DFT results

HSE06 on r2SCAN geometries run on am-In₂O₃, In atom (bonded to 5 O; 3.54 Å from the defect) at an O vacancy (charge +2; the missing O was bonded to 4 In; nearest metals In at 2.0 Å, In at 2.4 Å, In at 2.5 Å, In at 2.7 Å and In at 3.2 Å) (remark: such values missed their lab check, which had only other elements; a learned potential made the glass; includes a lasting rearrangement of the glass) finished: ¹¹⁵In C_Q = -179 MHz
HSE06 on r2SCAN geometries run on amorphous In-Ga-Zn oxide (In:Ga:Zn = 4:1:1), In atom (bonded to 6 O; 3.95 Å from the defect) at interstitial H (charge -1; as H on metal; nearest metals Zn at 1.7 Å, In at 2.1 Å, Ga at 2.2 Å, In at 3.2 Å and In at 3.7 Å) (remark: such values missed their lab check, which had only other elements; a learned potential made the glass; usually not the lowest form at this charge; includes a lasting rearrangement of the glass) finished: ¹¹⁵In C_Q = -139 MHz
LAK on r2SCAN geometries run on melt-quenched amorphous InGaZnO₄ (quench rate 3 K/ps), In atom (bonded to 6 O; 2.83 Å from the defect) at interstitial H (charge +1; as a hydroxyl; nearest metals Ga at 2.3 Å, Ga at 2.6 Å, In at 2.8 Å, In at 3.1 Å and In at 3.1 Å) (remark: such values missed their lab check, which had only other elements; a learned potential made the glass) finished: ¹¹⁵In C_Q = -272 MHz
HSE06 on r2SCAN geometries run on amorphous In-Ga mixed oxide with a molar In-to-Ga ratio of 3:1, In atom (bonded to 5 O at 2.09 to 2.24 Å), pristine structure from quench run 2 (remark: such values missed their lab check, which had only other elements; a learned potential made the glass) finished: ¹¹⁵In C_Q = 270 MHz
LAK on r2SCAN geometries run on amorphous oxide with a metal composition of In:Ga:Zn = 10:1:1, In atom (bonded to 6 O; 3.98 Å from the defect) at interstitial H (charge -1; as a hydroxyl; nearest metals In at 2.6 Å, In at 2.6 Å, In at 2.8 Å, In at 2.9 Å and In at 3.0 Å) (remark: such values missed their lab check, which had only other elements; a learned potential made the glass; it may ionize in a larger cell; metals trap two of the electrons, and in HSE06 such forms are almost never as stable as charge +1; includes a lasting rearrangement of the glass) finished: ¹¹⁵In C_Q = -115 MHz
r2SCAN run on amorphous In-Ga mixed oxide with a molar In-to-Ga ratio of 1:1, In atom (bonded to 6 O; 3.44 Å from the defect) at an O vacancy holding one H (charge +1; as H on metal; the missing O was bonded to 2 In and 2 Ga; nearest metals In at 2.2 Å, Ga at 2.4 Å, Ga at 2.4 Å, In at 2.8 Å and Ga at 3.4 Å) (remark: such values missed their lab check, which had only other elements; a learned potential made the glass) finished: ¹¹⁵In C_Q = 182 MHz, EFG tensor asymmetry = 0.61
HSE06 on r2SCAN geometries run on amorphous oxide with a metal composition of In:Ga:Zn = 5:1:3, In atom (bonded to 6 O; 3.06 Å from the defect) at interstitial H (charge +1; as a hydroxyl; nearest metals Zn at 2.4 Å, In at 2.5 Å, In at 2.8 Å, In at 3.0 Å and In at 3.1 Å) (remark: such values missed their lab check, which had only other elements; a learned potential made the glass) finished: ¹¹⁵In C_Q = -342 MHz
r2SCAN run on amorphous oxide with a metal composition of In:Ga:Zn = 2:1:1, In atom (with a share of the trapped electrons; neighbours O at 2.15 and 2.55 Å; H at 2.34 Å; nearest metal Zn at 2.95 Å; 2.34 Å from the defect) at an O vacancy holding one H (charge -1; as H on metal; the missing O was bonded to 1 In, 1 Ga and 1 Zn; nearest metals In at 2.2 Å, In at 2.6 Å, Ga at 3.3 Å, Zn at 3.6 Å and Ga at 3.8 Å) (remark: such values missed their lab check, which had only other elements; a learned potential made the glass; it may ionize in a larger cell; metals trap two of the electrons, and in HSE06 such forms are almost never as stable as charge +1; includes a lasting rearrangement of the glass) finished: ¹¹⁵In C_Q = -376 MHz, EFG tensor asymmetry = 0.08